First-principles data

Fe₂RuNiB₂ (space group No. 42); DFT-PBE; total magnetic moment per atom: 0.80 μB/atom